First-principles data

Within r2SCAN, CdSn3Se4 [P4/mmm] (+3% shear strain between [100] and [001]) is found to have a DOS within ~0.2 eV of EF of 0.075 states/eV per atom, an energy relative to the unstrained structure of 1.312 meV/atom and a shearing stress of 0.533 GPa. Within PBEsol, TaPt2Cu [Pmmm] is found to have a cell volume per atom of 14.6 Å³/atom.